Calculated properties

- Hf3Ti2C2N3 in R3m: DFT-PBEsol density of states within about 0.2 eV of the Fermi energy 0.264 states/eV per atom
- Sc2SbS in R-3m: DFT (r2SCAN) density of states within about 0.2 eV of the Fermi energy 0.458 states/eV per atom, mean magnitude of the group velocity on the Fermi surface 4.819 10⁵ m/s
- Ca$_2$PdIr$_3$Ge$_2$P$_2$ in C2: DFT (r2SCAN) density of states within about 0.2 eV of the Fermi energy 0.439 states/eV per atom
- ZrPdGe$_2$ in P4/nmm, at the lattice parameters of ZrCoGe$_2$: DFT (LDA) density of states within about 0.2 eV of the Fermi energy 0.497 states/eV per atom
- Fe3PtNi4 in C2/m: hybrid DFT (HSE06) density of states within about 0.2 eV of the Fermi energy 0.270 states/eV per atom, spin polarization around the Fermi energy -25.03 %, maximum site-projected spin moment 3.384 μ_B
- ScPt$_6$Zn in P4/mmm: SCAN+rVV10 density of states within about 0.2 eV of the Fermi energy 0.569 states/eV per atom
- Y$_4$Zn$_3$Ga in R$\bar{3}$m: DFT-PBEsol density of states within about 0.2 eV of the Fermi energy 0.948 states/eV per atom
- Y2MnFe3Ge4 in C222: DFT (r2SCAN) density of states within about 0.2 eV of the Fermi energy 0.552 states/eV per atom, spin polarization around the Fermi energy -4.01 %, maximum site-projected spin moment 3.150 μ_B
- 1T-TiSe$_2$: rev-vdW-DF2 density of states within about 0.2 eV of the Fermi energy 0.329 states/eV per atom, mean magnitude of the group velocity on the Fermi surface 3.695 10⁵ m/s, energy relative to the R$\bar{3}$m phase -7.09 meV/atom
- Co3RuAl2 in Cm: HISS (remark: doubtful: the cell isn't fully relaxed) density of states within about 0.2 eV of the Fermi energy 0.185 states/eV per atom, spin polarization around the Fermi energy 49.52 %, maximum site-projected spin moment 1.988 μ_B
- YRh$_2$InGe in P4/nmm: hybrid DFT (HSE06) density of states within about 0.2 eV of the Fermi energy 0.416 states/eV per atom
- ordered Rb$_{0.5}$K$_{0.5}$O$_3$ in C2/m: DFT-PBEsol density of states within about 0.2 eV of the Fermi energy 1.546 states/eV per atom
- Pt$_3$In in I4/mmm: LDA+SOC density of states within about 0.2 eV of the Fermi energy 0.780 states/eV per atom, mean magnitude of the group velocity on the Fermi surface 3.128 10⁵ m/s
- Ni$_2$CuIn$_5$ in Imm2: r²SCAN+rVV10 density of states within about 0.2 eV of the Fermi energy 0.453 states/eV per atom
- BaAs$_3$ in C2/m, ε = +2% along [001], all other strain components zero: r²SCAN-L density of states within about 0.2 eV of the Fermi energy 0.062 states/eV per atom
- Fe$_7$Co in Fm$\bar{3}$m: HSE12s density of states within about 0.2 eV of the Fermi energy 0.464 states/eV per atom, spin polarization around the Fermi energy -52.39 %, maximum site-projected spin moment 3.335 μ_B
- Lu$_2$ZnGe$_2$ in Immm: DFT-PBEsol density of states within about 0.2 eV of the Fermi energy 0.659 states/eV per atom, arithmetic mean of the Voigt and Reuss shear moduli 48.03 GPa, Hill Young's modulus E$_H$ 122.0 GPa, Poisson's ratio (Hill) 0.270, longitudinal sound speed in the polycrystalline material 3.982 km s⁻¹, transverse sound velocity v$_t$ of the polycrystalline aggregate 2.234 km s⁻¹
- Sc$_2$Zr$_3$Co$_2$ in C2/m, under 1.5 GPa: hybrid DFT (HSE06) density of states within about 0.2 eV of the Fermi energy 0.829 states/eV per atom
- AgSmS$_2$ in R$\bar{3}$m: SCAN+rVV10 density of states within about 0.2 eV of the Fermi energy 1.389 states/eV per atom, mean magnitude of the group velocity on the Fermi surface 0.571 10⁵ m/s, spin polarization around the Fermi energy 94.98 %, maximum site-projected spin moment 5.127 μ_B
- HfMnCoPt in Pmmm: DFT (r2SCAN) density of states within about 0.2 eV of the Fermi energy 0.420 states/eV per atom, mean magnitude of the group velocity on the Fermi surface 4.321 10⁵ m/s, spin polarization around the Fermi energy -71.39 %, maximum site-projected spin moment 3.612 μ_B
- W$_8$Pt in I4/mmm, under 4 GPa: GAM density of states within about 0.2 eV of the Fermi energy 0.745 states/eV per atom
- SrCuSi in P6$_3$/mmc: DFT (LDA) density of states within about 0.2 eV of the Fermi energy 0.691 states/eV per atom
- WVSe$_4$ in Cmm2: rSCAN density of states within about 0.2 eV of the Fermi energy 0.486 states/eV per atom
- Ir$_2$Ni in Cmcm: DFT-PBEsol density of states within about 0.2 eV of the Fermi energy 1.185 states/eV per atom, arithmetic mean of the Voigt and Reuss shear moduli 167.4 GPa, Hill Young's modulus E$_H$ 430.4 GPa, Poisson's ratio (Hill) 0.285, longitudinal sound speed in the polycrystalline material 5.423 km s⁻¹, transverse sound velocity v$_t$ of the polycrystalline aggregate 2.973 km s⁻¹
- Sr2IrPt3Al4 in P-4m2: DFT (LDA) density of states within about 0.2 eV of the Fermi energy 0.434 states/eV per atom
- TaW3 in Immm, -1.5% biaxial strain in the (100) plane: DFT (r2SCAN) density of states within about 0.2 eV of the Fermi energy 0.345 states/eV per atom, mean magnitude of the group velocity on the Fermi surface 8.143 10⁵ m/s, energy relative to the unstrained structure 12.78 meV/atom, avg. in-plane stress (+ = tension) -8.514 GPa
- Ti$_2$Pb$_3$ in Fdd2: AM05 density of states within about 0.2 eV of the Fermi energy 0.890 states/eV per atom
- Co5Si in P-62m: MVS density of states within about 0.2 eV of the Fermi energy 0.958 states/eV per atom, spin polarization around the Fermi energy -72.30 %, maximum site-projected spin moment 1.713 μ_B
- MgZr$_4$N$_5$ in Immm: DFT-PBEsol density of states within about 0.2 eV of the Fermi energy 0.245 states/eV per atom
- Sn4Ga2S in C2/m: DFT-PBEsol density of states within about 0.2 eV of the Fermi energy 0.423 states/eV per atom
- L10 NiFe, +6.75% shear, axes [001] and [110]: r²SCAN+SOC density of states within about 0.2 eV of the Fermi energy 0.566 states/eV per atom, maximum site-projected spin moment 2.856 μ_B, maximum absolute local orbital moment 0.041 μ_B [measured: unstrained Fe0.5Ni0.5 (alloy, Fm-3m): ordered moment = 2.54 μB (single crystal, for Fe, 300 K, disordered, neutron scattering)]
- LaPt$_2$Zn$_3$ in P6/mmm: PBEsol+SOC (remark: doubtful) density of states within about 0.2 eV of the Fermi energy 0.455 states/eV per atom